DFT results

HSE06 on r2SCAN geometries run on non-crystalline In-Ga oxide of metal composition In:Ga = 1:5, Ga atom (bonded to 4 O; 3.89 Å from the defect) at interstitial H (charge +1; as a hydroxyl; nearest metals Ga at 2.3 Å, Ga at 2.6 Å, Ga at 2.8 Å, Ga at 2.8 Å and Ga at 2.8 Å) (remark: such values missed their lab check; a learned potential made the glass) finished: ⁷¹Ga C_Q = 18.1 MHz
LAK on r2SCAN geometries run on non-crystalline In-Ga oxide of metal composition In:Ga = 2:1, Ga atom (bonded to 5 O at 1.85 to 2.06 Å), defect-free quenched configuration #4 (remark: such values missed their lab check; a learned potential made the glass) finished: ⁷¹Ga C_Q = -9.5 MHz
r2SCAN with semicore states run on non-crystalline Ga-Zn oxide of metal composition Ga:Zn = 5:1, Ga atom (bonded to 4 O at 1.83 to 1.98 Å), defect-free quenched configuration #8 (remark: such values missed their lab check; a learned potential made the glass) finished: ⁷¹Ga C_Q = -28.1 MHz
LAK on r2SCAN geometries run on glassy InGaZnO4, Ga atom (bonded to 4 O; 3.54 Å from the defect) at an O vacancy holding one H (charge -1; as H on metal; the missing O was bonded to 1 In and 2 Ga; nearest metals Ga at 1.7 Å, Ga at 1.8 Å, In at 2.4 Å, Zn at 2.8 Å and Zn at 3.2 Å) (remark: such values missed their lab check; a learned potential made the glass; metals trap two of the electrons, and in HSE06 such forms are almost never as stable as charge +1) finished: ⁷¹Ga C_Q = -7.7 MHz
r2SCAN meta-GGA run on amorphous 1:1:2 indium-gallium-zinc oxide, Ga atom (neighbours O at 1.83, 1.84 and 1.85 Å; H at 1.62 Å; nearest metal Ga at 3.08 Å; 1.62 Å from the defect) at an O vacancy with one H 3.1 Å away (charge -1; as H on metal; the missing O was bonded to 2 Ga and 1 Zn; the metals nearest to the vacant site are In at 1.8 Å, Zn at 2.1 Å, Ga at 2.7 Å, In at 3.0 Å and Ga at 3.1 Å) (remark: such values missed their lab check; a learned potential made the glass; it may ionize in a larger cell; metals trap two of the electrons, and in HSE06 such forms are almost never as stable as charge +1) finished: ⁷¹Ga C_Q = -13.4 MHz, electric field gradient asymmetry parameter = 0.53
r2SCAN meta-GGA run on non-crystalline Ga-Zn oxide of metal composition Ga:Zn = 1:1, Ga atom (neighbours O at 1.86, 1.90 and 1.91 Å; H at 1.56 Å; nearest metal Ga at 2.93 Å; 1.56 Å from the defect) at an O vacancy holding one H (charge -1; as H on metal; the missing O was bonded to 1 Ga and 3 Zn; nearest metals Ga at 1.8 Å, Zn at 2.6 Å, Zn at 2.6 Å, Zn at 2.7 Å and Ga at 2.8 Å) (remark: such values missed their lab check; a learned potential made the glass; metals trap two of the electrons; includes a lasting rearrangement of the glass; the sign means little, as η is near 1) finished: ⁷¹Ga C_Q = 18.1 MHz, electric field gradient asymmetry parameter = 0.96
r2SCAN meta-GGA run on glassy Ga2O3, Ga atom (bonded to 4 O; 3.35 Å from the defect) at an O vacancy holding one H (charge -1; as H on metal; the missing O was bonded to 3 Ga; nearest metals Ga at 1.5 Å, Ga at 1.8 Å, Ga at 2.2 Å, Ga at 3.3 Å and Ga at 3.4 Å) (remark: such values missed their lab check; a learned potential made the glass; metals trap two of the electrons) finished: ⁷¹Ga C_Q = -20.4 MHz, electric field gradient asymmetry parameter = 0.37
HSE06 on r2SCAN geometries run on amorphous 1:4:1 indium-gallium-zinc oxide, Ga atom (neighbours O at 1.88, 1.89, 2.02 and 2.06 Å; H at 1.66 Å; nearest metal Zn at 3.04 Å; 1.66 Å from the defect) at interstitial H (charge -1; as H on metal; nearest metals Ga at 1.7 Å, Ga at 1.8 Å, Ga at 2.6 Å, Zn at 2.7 Å and In at 3.1 Å) (remark: such values missed their lab check; a learned potential made the glass; usually not the lowest form at this charge) finished: ⁷¹Ga C_Q = -13.3 MHz, electric field gradient asymmetry parameter = 0.17
LAK on r2SCAN geometries run on amorphous In-Ga oxide (In:Ga = 1:2), Ga atom (bonded to 4 O at 1.83 to 1.88 Å), defect-free, quenched sample 7 (remark: such values missed their lab check; a learned potential made the glass) finished: ⁷¹Ga C_Q = 23.2 MHz
HSE06 on r2SCAN geometries run on non-crystalline Ga-Zn oxide of metal composition Ga:Zn = 1:2, Ga atom (with a share of the trapped electrons; neighbours O at 1.89, 1.91 and 1.99 Å; nearest metal Zn at 2.37 Å; 4.7 Å from the defect) at interstitial H (charge -1; as a hydroxyl; nearest metals Zn at 2.4 Å, Zn at 2.5 Å, Zn at 2.6 Å, Zn at 2.6 Å and Ga at 3.2 Å) (remark: such values missed their lab check; a learned potential made the glass; metals trap two of the electrons, and in HSE06 such forms are almost never as stable as charge +1; includes a lasting rearrangement of the glass) finished: ⁷¹Ga C_Q = 25.4 MHz, electric field gradient asymmetry parameter = 0.63
LAK on r2SCAN geometries run on amorphous 2:1:3 indium-gallium-zinc oxide, Ga atom (bonded to 4 O at 1.82 to 1.92 Å), defect-free quenched configuration #7 (remark: such values missed their lab check; a learned potential made the glass) finished: ⁷¹Ga C_Q = 21.1 MHz
HSE06 on r2SCAN geometries run on amorphous In-Ga-Zn oxide (In:Ga:Zn = 2:3:1), Ga atom (bonded to 5 O; 3.81 Å from the defect) at an O vacancy (charge +2; the missing O was bonded to 1 In and 2 Ga; nearest metals Ga at 2.3 Å, Ga at 2.4 Å, In at 2.6 Å, Zn at 2.8 Å and Ga at 3.1 Å) (remark: such values missed their lab check; a learned potential made the glass; includes a lasting rearrangement of the glass) finished: ⁷¹Ga C_Q = -9.6 MHz
r2SCAN with semicore states run on non-crystalline Ga-Zn oxide of metal composition Ga:Zn = 2:1, Ga atom (bonded to 5 O at 1.87 to 2.14 Å), defect-free quenched configuration #5 (remark: such values missed their lab check; a learned potential made the glass) finished: ⁷¹Ga C_Q = 14.3 MHz
LAK on r2SCAN geometries run on non-crystalline In-Ga oxide of metal composition In:Ga = 1:1, Ga atom (neighbours O at 1.85, 1.85 and 1.92 Å; H at 1.54 Å; nearest metal In at 3.04 Å; 1.54 Å from the defect) at interstitial H (charge -1; as H on metal; nearest metals Ga at 1.5 Å, Ga at 2.6 Å, Ga at 2.9 Å, In at 2.9 Å and Ga at 3.0 Å) (remark: such values missed their lab check; a learned potential made the glass; usually not the lowest form at this charge; includes a lasting rearrangement of the glass) finished: ⁷¹Ga C_Q = -23.9 MHz, electric field gradient asymmetry parameter = 0.29
r2SCAN meta-GGA run on amorphous 1:2:1 indium-gallium-zinc oxide, Ga atom (with a share of the trapped electrons; neighbours O at 1.86, 1.88 and 1.91 Å; nearest metal In at 2.76 Å; 1.31 Å from the defect) at an O vacancy with one H 3.9 Å away (charge -1; as H on metal; the missing O was bonded to 2 Ga and 1 Zn; the metals nearest to the vacant site are Ga at 1.3 Å, Ga at 2.1 Å, In at 2.1 Å, Ga at 3.3 Å and Ga at 3.4 Å) (remark: such values missed their lab check; a learned potential made the glass; metals trap two of the electrons, and in HSE06 such forms are almost never as stable as charge +1) finished: ⁷¹Ga C_Q = -13.6 MHz, electric field gradient asymmetry parameter = 0.64
r2SCAN meta-GGA run on non-crystalline Ga-Zn oxide of metal composition Ga:Zn = 1:5, Ga atom (bonded to 4 O; 3.22 Å from the defect) at an O vacancy with one H 2.8 Å away (charge -1; as H on metal; the missing O was bonded to 1 Ga and 2 Zn; the metals nearest to the vacant site are Zn at 1.5 Å, Ga at 1.6 Å, Zn at 1.9 Å, Zn at 3.2 Å and Zn at 3.5 Å) (remark: such values missed their lab check; a learned potential made the glass; metals trap two of the electrons, and in HSE06 such forms are almost never as stable as charge +1) finished: ⁷¹Ga C_Q = 15.0 MHz, electric field gradient asymmetry parameter = 0.72